Simulation summary

Crystal	Symmetry	Case	Functional	Result	observed
willemite-II Si3N4	I-43d	(111)-plane biaxial strain: +2.4%, cell clamped out of plane	PBE0@PBE	theoretical band-gap energy 5.86 eV	unstrained Si3N4 (amorphous): band gap 4.8 eV (photoelectron spectroscopy)
Pt3Pd4NiSi8	Pm	+3% uniaxial strain along [100], other dimensions held	r2SCAN	density of electronic states g(E) within roughly 0.4 eV on either side of the Fermi level 0.244 states/eV per atom	-